DFT (PBEsol) predicts that Cs2P2SO5 [Imm2] (remark: without LO-TO splitting) has a maximum zone-center phonon frequency (no LO-TO splitting) of 1223 1/cm.